HSE06 predicts that interstitial Ru in monoclinic HfO2 (P21/c) (net spin 2 μB at charge +4 and 1 μB at charge +3) (remark: an unsure charge correction; such values missed their lab check) has a luminescence band width at 0 K for capture of an electron by the defect with charge +4 of 0.51 eV.